DFT results

Ti3Rh12Sn [P4/mmm, no. 123], Mössbauer hyperfine parameters of 119Sn; r2SCAN; chemical isomer shift of tin relative to SnO2 or CaSnO3: 1.49 mm/s; Sn Mössbauer ΔEQ: -0.25 mm/s; tin electric field gradient (Vzz): 3.06 ×10²¹ V/m²; EFG asymmetry parameter η at the Sn site: 0.00
C21H21ClO3Sn [R3], 119Sn Mössbauer spectrum; r2SCAN+rVV10; chemical isomer shift of tin relative to SnO2 or CaSnO3: 1.34 mm/s; Sn Mössbauer ΔEQ: -2.88 mm/s; tin electric field gradient (Vzz): 34.7 ×10²¹ V/m²; EFG asymmetry parameter η at the Sn site: 0.00
Pt3CuSn [C2/c], 119Sn Mössbauer spectrum; r2SCAN; chemical isomer shift of tin relative to SnO2 or CaSnO3: 1.20 mm/s; Sn Mössbauer ΔEQ: 0.50 mm/s; tin electric field gradient (Vzz): -5.89 ×10²¹ V/m²; EFG asymmetry parameter η at the Sn site: 0.35
CaSnB12 [Fm-3m, no. 225], Mössbauer hyperfine parameters of 119Sn; r2SCAN; chemical isomer shift of tin relative to SnO2 or CaSnO3: 4.36 mm/s; Sn Mössbauer ΔEQ: 0.00 mm/s
Rb4SnO4 [P-1, no. 2], Mössbauer hyperfine parameters of 119Sn; r2SCAN; chemical isomer shift of tin relative to SnO2 or CaSnO3: 0.65 mm/s; Sn Mössbauer ΔEQ: 0.30 mm/s; tin electric field gradient (Vzz): -3.39 ×10²¹ V/m²; EFG asymmetry parameter η at the Sn site: 0.73
MgAg7In2Sn2 [I4/mmm, no. 139], Mössbauer hyperfine parameters of 119Sn; r2SCAN; chemical isomer shift of tin relative to SnO2 or CaSnO3: 2.65 mm/s; Sn Mössbauer ΔEQ: 0.64 mm/s; tin electric field gradient (Vzz): -7.71 ×10²¹ V/m²; EFG asymmetry parameter η at the Sn site: 0.02
BaAuAlSn2 [I4mm, no. 107], Mössbauer hyperfine parameters of 119Sn; r2SCAN; chemical isomer shift of tin relative to SnO2 or CaSnO3: 2.25 mm/s; Sn Mössbauer ΔEQ: 1.26 mm/s; tin electric field gradient (Vzz): -15.1 ×10²¹ V/m²; EFG asymmetry parameter η at the Sn site: 0.19
Sc4InSnC2 [P-6m2, no. 187], Mössbauer hyperfine parameters of 119Sn; r2SCAN; chemical isomer shift of tin relative to SnO2 or CaSnO3: 2.23 mm/s; Sn Mössbauer ΔEQ: 3.10 mm/s; tin electric field gradient (Vzz): -37.4 ×10²¹ V/m²; EFG asymmetry parameter η at the Sn site: 0.00